Computed values

Task: estimate the RPBE on r²SCAN geometries result for Nb_Si in NiSi (Pnma) (element-rich limits at μi = μi(pure element) or where a vacancy formation energy reaches zero, other compounds neglected) (remark: not checked against measurements).
Answer: solution energy (Ni-rich, Nb from bulk Nb) 0.82 eV and solution energy (Si-rich, Nb from bulk Nb) 1.74 eV

Task: estimate the r²SCAN+rVV10 result for a rearranged form of bare monoclinic ZrO2(001), after replacing 5.6 O per nm² by 2 Br each (1.07 nm² cell) (remark: a rebuilt layer, which a real surface needn't reach; from a provisional projection).
Answer: mean ICOHP of the intact back bonds to O before the modification (lifted surface Zr bonded to 6 Br of the added atoms) -5.85 eV and mean ICOHP of the intact back bonds to O after the modification (lifted surface Zr bonded to 6 Br of the added atoms) -4.94 eV

Task: estimate the r2SCAN result for wurtzite AlN with In on 8.33% of the cation sites and Gd on 8.33% of the cation sites (stress-free, one quasi-random Al40In4Gd4N48 cell) (remark: the same calculation in r2SCAN+rVV10 missed its lab check).
Answer: optical permittivity perpendicular to c 4.72 and optical permittivity along c 4.87

Q: What does RPBE on r²SCAN geometries give for Hf migration by the vacancy mechanism in RhSi (Pnma) (on Rh's site, paired with a vacancy of Rh, axes b < a < c) (remark: the same calculation in r2SCAN missed its lab check; may not be converged with the cell's size; an upper bound)?
A: The activation energy of diffusion at a fixed vacancy concentration is 2.25 eV.

Task: estimate the rev-vdW-DF2 result for Hf(CH3O)(ads) → Hf(ads) + CH3O(ads) on HfSi(210) (b < c < a), Si termination (remark: this method missed its lab check; the saddle has no imaginary mode on a rigid slab).
Answer: activation barrier from the adsorbed reactant 1.50 eV

Q: What does r²SCAN+rVV10 give for the reaction B2H6(g) → BH3* + BH3(g) (dissociative adsorption) at two neighbouring rebonded atoms at a step's foot (bare Si and bare Si) on otherwise H-covered Si(001)-2×1 with rebonded SB steps (4.73 nm² cell) (remark: not checked against measurements; other bonds change too)?
A: The reaction energy (from the separated reactants to the separated products) is -0.27 eV.

Task: estimate the LAK on r²SCAN geometries result for an O atom (bonded to 2 Ga and 1 Zn; 3.52 Å from the defect) at an O vacancy (charge +2; the missing O was bonded to 4 Zn; nearest metals Zn at 2.3 Å, Zn at 2.5 Å, Zn at 2.7 Å, Zn at 2.7 Å and Ga at 3.3 Å) in amorphous gallium zinc oxide with an atomic Ga:Zn ratio of 1:1 (remark: such values missed their lab check; a learned potential made the glass).
Answer: quadrupole coupling C_Q of ¹⁷O 4.82 MHz

Task: estimate the r2SCAN result for P trapped at a vacancy of Zr in ZrN (Fm-3m) (P next to 1 N).
Answer: vibrational energy ħω of P in the fixed host (lowest of three modes) 32 meV, vibrational energy ħω of P in the fixed host (middle of three modes) 32 meV and vibrational energy ħω of P in the fixed host (highest of three modes) 58 meV

Task: estimate the r2SCAN result for grain-boundary diffusion of Ti in the fcc Rh Σ5 (001) twist boundary (remark: this method missed its lab check).
Answer: activation energy including any defect formation (along [310]) 1.95 eV and activation energy including any defect formation (along [-130]) 1.97 eV

Q: What does optB88-vdW//rev-vdW-DF2 give for the cyclo[CH2CH2CH2CH2CH2]* → cyclo[CH2CH2CH2CH2CH]* + H* step on tetragonal MoSi2(110) (Mo/Si termination) (remark: not checked against measurements)?
A: The reaction energy (each species adsorbed separately) is 0.36 eV.

Q: What does r²SCAN ΔSCF on r²SCAN+rVV10 geometries give for an I atom (bonded to Si) of intact adsorbed SiH2I2 on clean AlN(10-10) surface (θ = 1.08 nm⁻²) (remark: not checked against measurements; at best metastable, as a reacted form is lower)?
A: The core-level I 3d5/2 binding-energy shift (relative to I bonded to Si in gaseous SiH2I2) is -1.45 eV, the initial-state part of the I 3d5/2 shift (relative to I bonded to Si in gaseous SiH2I2) is -0.04 eV and the final-state (screening) part of the I 3d5/2 shift (relative to I bonded to Si in gaseous SiH2I2) is -1.41 eV.

Q: What does transition-state theory on PBEsol give for a single Ir adatom at a B step (with a triangular microfacet) of Zr(0001) (remark: the same calculation in r2SCAN+rVV10 missed its lab check on barriers)?
A: The rate per path of hopping along the step's foot (25 °C) is 6.8e+10 s⁻¹.

Task: estimate the HSE06-D3(BJ)//r²SCAN+rVV10 result for the etch step (*Ge)2(*GeH)Si(OH) + H2O(g) → (*Ge)2Si(OH)2 + *GeH2 (H2O breaking the Si-Ge dimer bond) on Si0.5Ge0.5(100), with OH on each dimer's Si and H on its Ge, on alternate sides of the row (at the Si that starts bonded to O at 1.66, Ge at 2.39, Ge at 2.39 and Ge at 2.46 Å, whose 2.46 Å bond breaks, 1.22 nm² cell) (remark: r2SCAN+rVV10 missed its lab check on barriers; one random arrangement of the alloy).
Answer: activation barrier (from the adsorbed state) 1.35 eV, transition-state energy (relative to the separated reactants) 0.79 eV and reverse barrier 1.61 eV

Q: What does DD-r²SCAN give for a Si_Hf-V_O pair in HfZrO4 (Pc) (O position, neighbour shell 2 Hf + 2 Zr averaging 2.19 Å, spin moment 1 μB at q = +1, 0 μB at q = 0, metastable at q = 0) (remark: one charge is never the lowest (negative U); such values missed their lab check)?
A: The emission width at 0 K (electron capture at charge +1) is 0.47 eV.

Task: estimate the optB88-vdW//rev-vdW-DF2 result for the reaction Ir(C2H4)2(Cp)* → Ir(C2H4)2* + (Cp)* on Ir(111) precovered with 1.2 (Cp) per nm² (slab cell with a surface area of 1.61 nm²) (remark: the same calculation in rev-vdW-DF2 missed its lab check on clean surfaces' barriers; DFT didn't follow the whole path).
Answer: activation barrier from the adsorbed reactant 1.08 eV

Q: What does HSE06 on r²SCAN geometries give for a Zn atom (bonded to 3 O; to 4 O without the defect; 2.32 Å from the defect) at interstitial H (charge -1; as a hydroxyl; nearest metals Zn at 2.2 Å, Zn at 2.3 Å, Zn at 2.4 Å, Zn at 2.4 Å and Zn at 2.5 Å) in amorphous indium zinc oxide with an atomic In:Zn ratio of 1:5 (remark: such values missed their lab check; a learned potential made the glass; metals trap two of the electrons, and in HSE06 such forms are almost never as stable as charge +1; includes a lasting rearrangement of the glass)?
A: The quadrupole coupling C_Q of ⁶⁷Zn is -19.6 MHz.

Q: What does r2SCAN give for cleavage along the (0001) plane of BeO (P6_3mc) (wz, cut across a 1.65 Å interplanar spacing, Be/O terminations on opposite sides) (remark: may depend on the slab's thickness)?
A: The largest atomic magnetic moment (rigidly separated, far apart) is 0.37 μB.

Task: estimate the r2SCAN result for Ni_Al in B3 AlAs (lowest formation energy configuration for each q) (remark: not checked against measurements).
Answer: relaxation volume (charge -1, Fermi level at the valence band top) -3.8 Å³, relaxation volume (charge -1, Fermi level at the conduction band bottom) -0.7 Å³, slope of the formation energy with tensile biaxial strain in the (001) plane (charge -1, Fermi level at the valence band top) 19 meV/%, slope of the formation energy with tensile strain under uniaxial stress along [110] (charge -1, Fermi level at the valence band top, minimum over orientations) -5 meV/% and slope of the formation energy with tensile strain under uniaxial stress along [110] (charge -1, Fermi level at the valence band top, maximum over orientations) 24 meV/%

Q: What does r²SCAN+rVV10 give for the removal of one surface atom as NbCl5(g) on initially bare NbN(100), after replacing 5.2 N per nm² by 3 Cl each (0.78 nm² cell) (remark: not checked against measurements; a rebuilt layer, which a real surface needn't reach; an upper bound; r2SCAN+rVV10's magnetism here may be an artefact; the slab may be too thin)?
A: The removal energy (at the easiest site found, with any ligands taken from the surface) is 4.44 eV.

Task: estimate the HSE06-D3(BJ)//r²SCAN+rVV10 result for the reaction O-H* + GaCl3 → O-GaCl2* + HCl (first ligand exchange) on hydroxylated rutile SnO2(110) with terminal OH at 4.7 nm⁻² and bridging OH at 4.7 nm⁻² (in-plane supercell area 1.29 nm²) (remark: r2SCAN+rVV10 missed its lab check on barriers; a lower path may exist; sensitive to the slab's thickness).
Answer: transition-state energy (relative to the separated reactants) -0.73 eV and reverse barrier (from the adsorbed products) 0.22 eV

Task: estimate the RPBE//rev-vdW-DF2 result for the reaction Pt(MeCp)(CH3)2* → Pt(MeCp)(CH3)* + CH3* on Si-terminated PtSi(011) (axes b < a < c).
Answer: activation barrier from the adsorbed reactant 0.60 eV

Task: estimate the binary-encounter-Bethe (BEB) theory on G0W0 levels//ωB97X-D3(BJ) result for gaseous TaF5(CO) (name: carbonylpentafluorotantalum) (remark: not checked against measurements).
Answer: electron-impact ionization rate coefficient (Maxwellian electrons, kT = 2 eV) 2.6e-17 m³/s, electron-impact ionization rate coefficient (Maxwellian electrons, kT = 3 eV) 4.9e-16 m³/s, electron-impact ionization rate coefficient (Maxwellian electrons, kT = 5 eV) 6e-15 m³/s and electron-impact ionization rate coefficient (Maxwellian electrons, kT = 10 eV) 5e-14 m³/s

Task: estimate the ωB97M-V/SMD//B3LYP-D4 with no outer waters result for the aqueous [MoO(C6H5O7)(H2O)2] complex (distorted octahedral, doublet, ligand bound by 1 alcohol O and 2 carboxyl O, protonated at carboxyl O; ligand, in any protonation state: citrate).
Answer: intrinsic atomic orbital charge on Mo 1.79 e, intrinsic atomic orbital charge on the citrate ligand -1.71 e, mean intrinsic atomic orbital charge per water ligand 0.22 e, intrinsic atomic orbital charge on the oxo ligand -0.51 e, intrinsic atomic orbital charge on the most positive H 0.454 e and spin population on Mo 0.97

Task: estimate the HSE06 result for Ni on Ti's site in rutile TiO2 (P42/mnm) (charge -1, spin 1/2, about C2h symmetry, nucleus: Ni with 6 O at 1.91 to 2.05 Å, part of the defect and with the most spin) (remark: transition-metal guests' couplings missed their lab check; much of the isotropic part may be the PAW potential's error; the orbital term is left out, and may be large).
Answer: isotropic ⁶¹Ni hyperfine coupling a 47.7 MHz

Task: estimate the PBEsol result for Ta_3 on single-layer MoSe2 (without surface reaction) (remark: the same calculation in r2SCAN+rVV10 missed its lab check; rests on an intact structure that is metastable against reacting with the surface).
Answer: energy of the heaped or upright form less the flat-lying form 1.26 eV

Q: What does HSE06 on r²SCAN geometries give for an O atom (bonded to 2 Ga and 2 Zn; 3.41 Å from the defect) at interstitial H (charge -1; as a hydroxyl; nearest metals Ga at 2.4 Å, Ga at 2.6 Å, Zn at 2.6 Å, Ga at 2.7 Å and Zn at 2.9 Å) in amorphous gallium zinc oxide with an atomic Ga:Zn ratio of 5:1 (remark: such values missed their lab check; a learned potential made the glass; metals trap two of the electrons; includes a lasting rearrangement of the glass)?
A: The quadrupole coupling C_Q of ¹⁷O is -1.15 MHz.

Q: What does LAK on r²SCAN geometries give for an O atom (bonded to 1 In, 1 Ga and 1 Zn at 1.81 to 2.13 Å) in amorphous In-Ga-Zn oxide (In:Ga:Zn = 1:2:1) (defect-free, quenched sample 6) (remark: such values missed their lab check; a learned potential made the glass)?
A: The quadrupole coupling C_Q of ¹⁷O is 3.53 MHz.

Q: What does rev-vdW-DF2 give for the reaction Mo(CH2CHCH2)4* + O* → Mo(CH2CHCH2)3(CH2CHCH)* + OH* on Mo(110) precovered with 9.1 O per nm² (1.75 nm² cell) (remark: this method missed its lab check on clean surfaces' barriers; it binds differently on the clean surface; the clean surface's cell may differ in width)?
A: The energy of the transition state less that on the clean surface, both relative to the gas is 1.79 eV.

Q: What does r²SCAN with a full core hole give for the O atom (of those within 4 Å) whose 1s level changes most at an O vacancy (charge +2) in amorphous indium zinc oxide with an atomic In:Zn ratio of 5:1 (remark: such values missed their lab check; a learned potential made the glass; some sites aren't minima in HSE06; some sites include a lasting rearrangement of the glass)?
A: The onset of the O K-edge absorption (where the cross-section reaches 0.25 Mb, with 1 eV broadening, calibrated to ZnO's measured peak, mean over the 8 sites where it's bonded to 3 In and 1 Zn) is 531.35 eV, the onset of the O K-edge absorption (where the cross-section reaches 0.25 Mb, with 1 eV broadening, calibrated to ZnO's measured peak, mean over the 13 sites where it's bonded to 4 In) is 531.34 eV, the centroid of the O K-edge absorption (over 528 to 548 eV, with 1 eV broadening, calibrated to ZnO's measured peak, mean over 34 sites) is 538.18 eV, the centroid of the O K-edge absorption (over 528 to 548 eV, with 1 eV broadening, calibrated to ZnO's measured peak, lowest of 34 sites) is 537.60 eV, the centroid of the O K-edge absorption (over 528 to 548 eV, with 1 eV broadening, calibrated to ZnO's measured peak, highest of 34 sites) is 538.72 eV and the scatter (1σ) of the centroid of the O K-edge absorption (over 34 sites) is 0.25 eV.

Q: What does RPBE//r²SCAN+rVV10 give for the etch step (*Ge)GeF3 + H2O(g) → *GeH + GeF3(OH)(g) (H2O breaking the last Ge-Ge back bond; once the site has reacted with 2 F2) on Ge(110), with one F on each top Ge atom (1.36 nm² cell) (remark: r2SCAN+rVV10 missed its lab check on barriers; a higher saddle may lie on the way; the saddle covers only a later part of the step)?
A: The activation barrier (from the adsorbed state) is 0.47 eV, the transition-state energy (relative to the separated reactants) is 0.52 eV and the overall barrier (largest rise from any state to a later one, desorption included) is 0.52 eV.

Task: estimate the RPBE on r²SCAN geometries result for interstitial Y in amorphous W39Si23N38 (atom relaxed after insertion at the largest voids, unweighted mean over sites) (remark: the same calculation in r2SCAN missed its lab check; a learned potential made the glass; an estimate, as the glass settled further at some sites; a lower path may be missing; the glass settled further at some sites; single hops understate the barrier to diffusion).
Answer: solution energy at the easiest hop's saddle (against bulk Y) 0.32 eV

Q: What does binary-encounter-Bethe (BEB) theory on G0W0 levels//ωB97X-D3(BJ) give for gaseous MoHCl3 (name: trichlorohydridomolybdenum) (remark: not checked against measurements)?
A: The peak total electron-impact ionization cross section is 15.6 Å² and the electron energy at the peak of the ionization cross section is 70 eV.